[r2SCAN+rVV10 with HSE06 band edges] R-3c NdAlO3(10-14) on P-4m2 Si3Ge(112) [diamond structure (110)] (remark: 4f levels left out): VBM of the film relative to the substrate = -4.26 eV, CBM of the film relative to the substrate = 0.59 eV
[r2SCAN with hybrid band edges] a-SiTiO4/4H-SiC (remark: a learned potential made the glass): VBO (barrier for holes from the semiconductor into the insulator) = 2.655 eV
[DFT-r2SCAN] Ni/ZnO(0001) interface: interfacial energy = 1.72 J m-2
[r2SCAN+rVV10] half-Heusler DyNiSb(110)/orthorhombic Sr2PdO3(001) stack: separation work = 1.00 J m-2, shortest distance across the interface = 2.01 Å, interfacial dipole energy = 1.54 eV
[DFT-r2SCAN] TiCr2 on Ge(001): interfacial energy = 0.45 J m-2
[r2SCAN+rVV10 with HSE06 band edges] In(101) on CaTiO3(100) (orthorhombic perovskite structure): Φ_Bn = 0.06 eV
[r2SCAN with HSE06 band edges] NbO/InAs(100) interface (remark: this method failed its lab check): Φ_Bn = -0.37 eV, Φ_Bp = 0.62 eV
[r2SCAN+rVV10 with HSE06 band edges] Ca-terminated CaSnO3(010) with a Re(0001) overlayer: Φ_Bn = 0.37 eV
[DFT-r2SCAN] PdSi on GaP(001): interfacial energy = 0.95 J m-2
[r2SCAN+rVV10] cubic BP(110)/monoclinic MgWO4(010) stack: separation work = 0.31 J m-2, shortest distance across the interface = 1.48 Å, interfacial dipole energy = 1.31 eV
[r2SCAN with HSE06 band edges] V2AlC/InGaP2(110) interface (remark: this method failed its lab check): Φ_Bn = 0.58 eV, Φ_Bp = 1.16 eV
[DFT-r2SCAN] crystalline Tc/a-ZrO2, with 7 interfacial O atoms per nm² (remark: a learned potential made the glass; this method failed its lab check): WF_eff = 4.984 eV
[DFT-r2SCAN] IrO2 on Ga2AsP(001): interfacial energy = -0.77 J m-2
[DFT-r2SCAN] oxygen interstitial at the interface between CoSi2(001) and Si(001), with half an atomic layer of cobalt, 0.84×10¹⁴ per cm² (remark: the contact is strongly strained; an idealized interface; this method failed its lab check): energy of segregation from the silicon interior to the interface = -0.37 eV, impurity segregation energy (interface minus bulk CoSi2) = -1.64 eV
[r2SCAN with HSE06 band edges] VB2 on AlGaN2(000-1) (remark: this method failed its lab check): Φ_Bn = 1.73 eV, Φ_Bp = 2.45 eV
[DFT-r2SCAN] C49-TiSi2/Si(100) interface, with interfacial Al: interfacial energy = 1.59 J m-2
[r2SCAN+rVV10] tetragonal RuIn3(100)/orthorhombic K2PtS2(001) stack: separation work = 0.64 J m-2, shortest distance across the interface = 2.74 Å, interfacial dipole energy = 3.23 eV
[r2SCAN+rVV10 with HSE06 band edges] Mn5Si3-type Ti5Si3(10-10) contact on trigonal CdAs2O6(10-10) (remark: this method failed a lab check: a barrier's change between two metals on one substrate): Φ_Bn = 0.25 eV, Φ_Bp = 3.97 eV
[r2SCAN+rVV10 with HSE06 band edges] baddeleyite-structured HfO2(111) with a Rh(111) overlayer: Φ_Bn = 2.34 eV
[r2SCAN+rVV10] trigonal PtSe2(0001)/bcc Cs(110) stack: separation work = 0.74 J m-2, shortest distance across the interface = 3.42 Å, contact potential difference Φ(film) − Φ(substrate) = 2.79 eV
[r2SCAN+rVV10] anti-ThCr2Si2-type La2BiO2(103)/tetragonal AlInP2(100) [zincblende (110)] stack (remark: this method failed a lab check: work of separation): separation work = 1.03 J m-2
[r2SCAN+rVV10 with HSE06 band edges] trigonal BaMg2P2(10-11)/cubic GeTe(100) junction: VBM of the film relative to the substrate = -0.98 eV, CBM of the film relative to the substrate = 0.50 eV
[r2SCAN with HSE06 band edges] crystalline HfC on amorphous HfSiO4 with 7 O/nm² between them (remark: a learned potential made the glass; doubtful): Φ_Bp = 4.604 eV
[r2SCAN+rVV10 with HSE06 band edges] orthorhombic YSi(001) contact on cubic CoAl2O4(110) (remark: this method failed a lab check: a barrier's change between two metals on one substrate): Φ_Bn = 2.18 eV, Φ_Bp = 2.91 eV